ScNb0.35Ta0.65O4 in P2/c, random alloy by r2SCAN -> average Nb–O nearest-neighbor distance 2.01 Å, average Ta–O nearest-neighbor distance 2.00 Å
HfₓZr₁₋ₓO₂ (x = 0.75) in No. 61, chemically disordered alloy by r2SCAN -> average Hf–O nearest-neighbor distance 2.15 Å, average Zr–O nearest-neighbor distance 2.16 Å
Bi0.467Sb1.533Te3 in R-3m, random alloy by r2SCAN+rVV10 -> average Bi–Te nearest-neighbor distance 3.14 Å, average Sb–Te nearest-neighbor distance 3.09 Å
ScₓY₁₋ₓVO₄ (x = 0.5) in No. 141, chemically disordered alloy by r2SCAN -> average Sc–O nearest-neighbor distance 2.27 Å, average Y–O nearest-neighbor distance 2.35 Å
Zr5Pt1.5Ir1.5 in P63/mcm, random alloy by r2SCAN -> average Zr–Pt nearest-neighbor distance 2.90 Å, average Zr–Ir nearest-neighbor distance 2.87 Å, ⟨d_NN(Pt–Pt)⟩ 3.20 Å, average Pt–Ir nearest-neighbor distance 3.20 Å, ⟨d_NN(Ir–Ir)⟩ 3.22 Å
PbₓCd₁₋ₓTe (x = 0.629) in No. 225, chemically disordered alloy by r2SCAN+rVV10 (remark: The semilocal gap was 0.11 eV narrower at other k-points than at the end members' valleys, so the gap is too wide by about that) -> average Pb–Te nearest-neighbor distance 3.22 Å, average Cd–Te nearest-neighbor distance 3.08 Å
Hg0.114Mg0.886Te in F-43m, random alloy by r2SCAN+rVV10 -> average Hg–Te nearest-neighbor distance 2.84 Å, average Mg–Te nearest-neighbor distance 2.79 Å
CuₓAg₁₋ₓGaS₂ (x = 0.375) in No. 122, chemically disordered alloy by r2SCAN -> average Cu–S nearest-neighbor distance 2.33 Å, average Ag–S nearest-neighbor distance 2.53 Å
InₓAl₁₋ₓSb (x = 0.889) in No. 216, chemically disordered alloy by r2SCAN+rVV10 -> average In–Sb nearest-neighbor distance 2.82 Å, average Al–Sb nearest-neighbor distance 2.69 Å
PbₓCa₁₋ₓSe (x = 0.756) in No. 225, chemically disordered alloy by r2SCAN+rVV10 -> average Pb–Se nearest-neighbor distance 3.07 Å, average Ca–Se nearest-neighbor distance 2.99 Å
Si0.5Ge0.5 in Fd-3m, random alloy by r2SCAN -> ⟨d_NN(Si–Si)⟩ 2.37 Å, average Si–Ge nearest-neighbor distance 2.40 Å, ⟨d_NN(Ge–Ge)⟩ 2.44 Å
CuAlₓSc₁₋ₓO₂ (x = 0.633) in No. 194, chemically disordered alloy by r2SCAN -> average Al–O nearest-neighbor distance 1.93 Å, average Sc–O nearest-neighbor distance 2.09 Å
VₓTi₁₋ₓO₂ (x = 0.35) in No. 62, chemically disordered alloy by r2SCAN+U -> average V–O nearest-neighbor distance 1.94 Å, average Ti–O nearest-neighbor distance 1.97 Å
NbV0.5P0.5O5 in Pnma, random alloy by r2SCAN -> average V–O nearest-neighbor distance 1.70 Å, average P–O nearest-neighbor distance 1.53 Å
YₓHf₁₋ₓNiAl (x = 0.476) in No. 189, chemically disordered alloy by r2SCAN -> average Y–Ni nearest-neighbor distance 2.84 Å, average Y–Al nearest-neighbor distance 3.08 Å, average Hf–Ni nearest-neighbor distance 2.73 Å, average Hf–Al nearest-neighbor distance 3.01 Å
Ge(Se₁₋ₓSₓ)₂ (x = 0.625) in No. 122, chemically disordered alloy by r2SCAN+rVV10 -> average Ge–Se nearest-neighbor distance 2.36 Å, average Ge–S nearest-neighbor distance 2.23 Å
W(S₁₋ₓOₓ)₂ (x = 0.372) in No. 160, chemically disordered alloy by r2SCAN+rVV10 -> average W–S nearest-neighbor distance 2.40 Å, average W–O nearest-neighbor distance 2.06 Å
Co₂Fe₀.₅Hf₀.₅Al in No. 225, chemically disordered alloy by r2SCAN -> average Co–Fe nearest-neighbor distance 2.48 Å, average Co–Hf nearest-neighbor distance 2.58 Å
Sr₂Ru₀.₄₆₇Rh₀.₅₃₃O₄ in No. 139, chemically disordered alloy by r2SCAN -> average Ru–O nearest-neighbor distance 1.96 Å, average Rh–O nearest-neighbor distance 2.02 Å
Cu0.375Ag0.625AlS2 in I-42d, random alloy by r2SCAN -> average Cu–S nearest-neighbor distance 2.34 Å, average Ag–S nearest-neighbor distance 2.54 Å
Ta₅Si₀.₇₅Ga₂.₂₅ in No. 140, chemically disordered alloy by r2SCAN -> average Ta–Si nearest-neighbor distance 2.68 Å, average Ta–Ga nearest-neighbor distance 2.71 Å, average Si–Ga nearest-neighbor distance 2.48 Å, ⟨d_NN(Ga–Ga)⟩ 2.49 Å
CuAl(S₁₋ₓSeₓ)₂ (x = 0.893) in No. 122, chemically disordered alloy by r2SCAN -> average Cu–S nearest-neighbor distance 2.30 Å, average Cu–Se nearest-neighbor distance 2.42 Å, average Al–S nearest-neighbor distance 2.29 Å, average Al–Se nearest-neighbor distance 2.40 Å
FeₓZr₁₋ₓPt₃ (x = 0.5) in No. 221, chemically disordered alloy by r2SCAN -> average Fe–Pt nearest-neighbor distance 2.78 Å, average Zr–Pt nearest-neighbor distance 2.82 Å
La₂MgRh₀.₇₅Ti₀.₂₅O₆ in No. 14, chemically disordered alloy by r2SCAN -> average Rh–O nearest-neighbor distance 2.00 Å, average Ti–O nearest-neighbor distance 1.96 Å
LaTi₁.₅Cr₀.₅Al₂₀ in No. 227, chemically disordered alloy by r2SCAN -> average Ti–Al nearest-neighbor distance 2.71 Å, average Cr–Al nearest-neighbor distance 2.68 Å
Bi3SbGeTe7 in P-3m1, random alloy by r2SCAN+rVV10 -> average Bi–Te nearest-neighbor distance 3.15 Å, average Sb–Te nearest-neighbor distance 3.10 Å
MgₓY₁₋ₓS (x = 0.5) in No. 225, chemically disordered alloy by r2SCAN -> average Mg–S nearest-neighbor distance 2.64 Å, average Y–S nearest-neighbor distance 2.76 Å
Ba₃Nb₁.₅As₀.₅O₈ in No. 166, chemically disordered alloy by r2SCAN -> average Nb–O nearest-neighbor distance 1.85 Å, average As–O nearest-neighbor distance 1.70 Å
GdTiₓMn₁₋ₓO₃ (x = 0.75) in No. 62, chemically disordered alloy by r2SCAN+U -> average Ti–O nearest-neighbor distance 2.03 Å, average Mn–O nearest-neighbor distance 2.15 Å
TaTiAlC in No. 194, chemically disordered alloy by r2SCAN -> average Ta–C nearest-neighbor distance 2.16 Å, average Ti–C nearest-neighbor distance 2.12 Å
BN₁₋ₓPₓ (x = 0.031) in No. 216, chemically disordered alloy by r2SCAN -> average B–N nearest-neighbor distance 1.57 Å, average B–P nearest-neighbor distance 1.78 Å
AlₓHf₁₋ₓB₂ (x = 0.5) in No. 191, chemically disordered alloy by r2SCAN -> average Al–B nearest-neighbor distance 2.45 Å, average Hf–B nearest-neighbor distance 2.48 Å